[r²SCAN+U] Al2MoO6 (P42/mnm, No. 136): density ρ = 4.73 g/cm³, energy relative to the most stable decomposition products = 51 meV per atom
[r2SCAN meta-GGA] full-Heusler Co2MnAl: density ρ = 7.33 g/cm³, energy relative to the most stable decomposition products = 7 meV per atom, atomisation energy per atom = 4.41 eV atom⁻¹, DOS(EF) = 0.41 per eV per atom
[r2SCAN meta-GGA] MoRe3 (Fm-3m, No. 225): density ρ = 18.11 g/cm³, energy relative to the most stable decomposition products = 185 meV per atom, atomisation energy per atom = 6.91 eV atom⁻¹, DOS(EF) = 0.90 per eV per atom
[r²SCAN+D4] LaSb3O9 (Cmcm, No. 63): density ρ = 6.30 g/cm³, energy relative to the most stable decomposition products = -57 meV per atom
[r2SCAN meta-GGA] RaTiO3 (Amm2, No. 38): density ρ = 7.66 g/cm³, energy relative to the most stable decomposition products = -18 meV per atom, atomisation energy per atom = 6.22 eV atom⁻¹
[r2SCAN meta-GGA] Lu4B3C4 (C2/m, No. 12): density ρ = 9.40 g/cm³, energy relative to the most stable decomposition products = -14 meV per atom, atomisation energy per atom = 6.68 eV atom⁻¹, DOS(EF) = 0.16 per eV per atom
[r²SCAN+rVV10] CdBiAs (R3m): density ρ = 8.42 g/cm³, energy relative to the most stable decomposition products = 195 meV per atom, atomisation energy per atom = 2.22 eV atom⁻¹, DOS(EF) = 0.411 per eV per atom
[r²SCAN+rVV10] Cu2BeSiTe4 (I-42m, No. 121): density ρ = 5.65 g/cm³, energy relative to the most stable decomposition products = 33 meV per atom, atomisation energy per atom = 3.54 eV atom⁻¹
[r2SCAN meta-GGA] Ta6W3Re (P21/m, No. 11): density ρ = 17.94 g/cm³, energy relative to the most stable decomposition products = 23 meV per atom, atomisation energy per atom = 8.08 eV atom⁻¹, DOS(EF) = 0.74 per eV per atom
[r²SCAN+U] Co2Mn3O8 (Pmn21, No. 31): density ρ = 5.18 g/cm³, energy relative to the most stable decomposition products = -9 meV per atom; vs expt.: density 5.13 g/cm³ (orthorhombic)
[r²SCAN+rVV10] Hf3CBi (Pm-3m, No. 221): density ρ = 13.43 g/cm³, energy relative to the most stable decomposition products = 355 meV per atom, atomisation energy per atom = 6.32 eV atom⁻¹, DOS(EF) = 0.85 per eV per atom
[GGA-PBEsol] Pb3CrO6 (Cmc21, No. 36): density ρ = 7.53 g/cm³, energy relative to the most stable decomposition products = 9 meV per atom
[r²SCAN+U] jacobsite (MnFe2O4): density ρ = 4.93 g/cm³, energy relative to the most stable decomposition products = -39 meV per atom; vs expt.: density 4.95 g/cm³ (jacobsite)
[r²SCAN+rVV10] SnB4S7 (Pmn21, No. 31): density ρ = 3.34 g/cm³, energy relative to the most stable decomposition products = -16 meV per atom, atomisation energy per atom = 4.69 eV atom⁻¹
[r2SCAN meta-GGA] K4MnO4 (P-1, No. 2): density ρ = 2.80 g/cm³, energy relative to the most stable decomposition products = -13 meV per atom, atomisation energy per atom = 3.72 eV atom⁻¹
[r2SCAN meta-GGA] CaFeTeO6 (C2, No. 5): density ρ = 4.68 g/cm³, energy relative to the most stable decomposition products = -6 meV per atom, atomisation energy per atom = 4.68 eV atom⁻¹
[r2SCAN meta-GGA] TbCoSi2 (Cmcm, No. 63): density ρ = 7.05 g/cm³, energy relative to the most stable decomposition products = -9 meV per atom, DOS(EF) = 0.44 per eV per atom
[r²SCAN+rVV10] Mg4Se3S (R3m, No. 160): density ρ = 3.03 g/cm³, energy relative to the most stable decomposition products = 39 meV per atom, atomisation energy per atom = 3.80 eV atom⁻¹
[optB86b-vdW] AlB2-type TaB2: density ρ = 12.23 g/cm³, energy relative to the most stable decomposition products = 45 meV per atom, DOS(EF) = 0.33 per eV per atom; vs expt.: density 12.6 g/cm³ (AlB2 type, X-ray)
[r²SCAN+rVV10] Al2SbAs (P-4m2, No. 115): density ρ = 4.03 g/cm³, energy relative to the most stable decomposition products = 37 meV per atom, atomisation energy per atom = 3.72 eV atom⁻¹
[r2SCAN meta-GGA] LaIrP (I41md, No. 109): density ρ = 9.72 g/cm³, energy relative to the most stable decomposition products = 36 meV per atom, atomisation energy per atom = 6.13 eV atom⁻¹, DOS(EF) = 0.54 per eV per atom
[r²SCAN+rVV10] K3SbSe4 (R3c, No. 161): density ρ = 3.67 g/cm³, energy relative to the most stable decomposition products = -30 meV per atom, atomisation energy per atom = 3.07 eV atom⁻¹
[rev-vdW-DF2] Bi3GeSe6 (R3, No. 146): density ρ = 6.64 g/cm³, energy relative to the most stable decomposition products = 119 meV per atom, DOS(EF) = 0.48 per eV per atom
[r2SCAN meta-GGA] Ti4TaOs (P3m1, No. 156): density ρ = 9.60 g/cm³, energy relative to the most stable decomposition products = 72 meV per atom, atomisation energy per atom = 6.03 eV atom⁻¹, DOS(EF) = 0.81 per eV per atom